Computed values

Formula	Case	Functional	Result
the gas-phase silylation SiF4 + Si2H6 → SiH3SiF3 + SiH3F	-	ωB97X-D3(BJ)	Si-Si distance (new bond in the first product) 2.32 Å; Si-Si Mayer bond order (new bond in the first product) 0.94; Hirshfeld charge q(Si) at the first product's reaction site 0.49 e; d(Si–F) of the new bond in the second product 1.61 Å; Mayer's bond order for the new silicon-fluorine bond in the second-listed product 1.06; charge on the silicon centre in the second product by Hirshfeld partitioning 0.43 e
transition state in the aqueous cleavage of the Si-Si bond of SiH2(SiH3)-SiH3 (a cluster model of silicon) by HF with H3O⁺	3 further explicit waters, etchant at 1 mol/L, its parts already together, direct path with no adduct; at this point: Si-F forms, Si-Si breaks and 3 H transfers	B3LYP-D4/C-PCM	Si–Si distance to the leaving group 3.020 Å; abs(ν_imag) 132 1/cm; Si-F distance (forming bond) 1.702 Å; forming bond–leaving group bond angle 166 deg
first transition state in the aqueous cleavage of the Si-Si bond of SiH2(OH)-SiH2PH2 (a cluster model of phosphorus-doped silicon) by F⁻	3 further explicit waters, etchant at 1 mol/L, associative path; at this point: Si-F forms	B3LYP-D4/C-PCM	Si–Si distance to the leaving group 2.344 Å; abs(ν_imag) 86 1/cm; Si-F distance (forming bond) 2.245 Å; forming bond–leaving group bond angle 77 deg
first transition state in the aqueous cleavage of the Si-Si bond of Si(OH)3-SiH3 (a cluster model of silicon) by water (helped by HF)	3 further explicit waters, etchant at 1 mol/L, associative path; at this point: Si-O forms	B3LYP-D4/C-PCM	Si–Si distance to the leaving group 2.333 Å; abs(ν_imag) 111 1/cm; Si-O distance (forming bond) 2.377 Å; forming bond–leaving group bond angle 76 deg
first intermediate in the aqueous cleavage of the Si-Si bond of Si(SiH3)F2-SiH3 (a cluster model of silicon) by HF	6 further explicit waters, etchant at 1 mol/L, associative path; at this point: adduct	B3LYP-D4/C-PCM	Si–Si distance to the leaving group 2.352 Å
third transition state in the aqueous cleavage of the Si-Si bond of Si(SiH3)F2-SiH3 (a cluster model of silicon) by NH3	3 further explicit waters, etchant at 1 mol/L, associative path; at this point: 2 H transfers	B3LYP-D4/C-PCM	Si–Si distance to the leaving group 5.344 Å; abs(ν_imag) 745 1/cm
first transition state in the aqueous cleavage of the Si-Si bond of SiH2(OH)-Si(SiH3)3 (a cluster model of silicon) by HF	3 further explicit waters, etchant at 1 mol/L, associative path; at this point: Si-F forms and 2 H transfers	B3LYP-D4/C-PCM	Si–Si distance to the leaving group 2.371 Å; abs(ν_imag) 548 1/cm; Si-F distance (forming bond) 1.947 Å; forming bond–leaving group bond angle 86 deg
third intermediate in the aqueous oxidation of the Si-Si bond of Si(SiH3)2F-SiH3 (a cluster model of silicon) by HO2⁻	3 further explicit waters, etchant at 1 mol/L, multistep oxidation; at this point: adduct	B3LYP-D4/C-PCM	Si–Si distance to the leaving group 2.360 Å; interatomic distance between Si and O in the new bond 1.879 Å; entering group–reaction centre–leaving group bond angle 88 deg